rhombohedral Sb3Te4 (space group R-3m, #166)
functional: r2SCAN+D3(BJ)
average volume per atom: 31.9 Å³ per atom

Ba4Bi2S (space group I4/mmm)
functional: DFT-HSE06
average volume per atom: 44.7 Å³ per atom

monoclinic SnCdCu2S3Se (space group Cc, #9)
functional: DFT-PBEsol
average volume per atom: 21.6 Å³ per atom

monoclinic MoW3Se4Te4 (space group Pm, #6), biaxial ε∥ = -1.5%, (001) plane
functional: rev-vdW-DF2
average volume per atom: 23.8 Å³ per atom

orthorhombic Ru2CeCP (space group Cmcm, #63), biaxial ε∥ = +1.5%, (001) plane
functional: DFT-PBEsol
average volume per atom: 14.9 Å³ per atom

Ga2BPAs2 (space group Imm2)
functional: r2SCAN+D3(BJ)
average volume per atom: 18.5 Å³ per atom

monoclinic AlCl2Br (space group C2/m, #12)
functional: r2SCAN+D3(BJ)
average volume per atom: 29.8 Å³ per atom

tetragonal Cr3V5 (space group P4/mmm, #123)
functional: DFT-r2SCAN
average volume per atom: 12.4 Å³ per atom